Within r²SCAN, an In atom (neighbours O at 2.10, 2.10, 2.21 and 2.21 Å; H at 1.85 Å; nearest metal Ga at 3.18 Å; 1.85 Å from the defect) at an O vacancy holding one H (charge +1; as H on metal; the missing O was bonded to 3 Ga; nearest metals Ga at 1.6 Å, Ga at 2.1 Å, Ga at 2.7 Å, Ga at 2.8 Å and In at 3.3 Å) in amorphous InGaZnO4 (cooled at 3 K/ps) (remark: not checked against measurements; a learned potential made the glass; includes a lasting rearrangement of the glass; without the cell's charged background, about 0.2 eV higher per unit of positive charge; with the core hole its sign may differ) is found to have an In 1s binding energy shift in the initial-state approximation, relative to the In mean in the pristine film of 0.06 eV and a defect-induced initial-state shift in the In 1s binding energy of the same atom of -0.60 eV.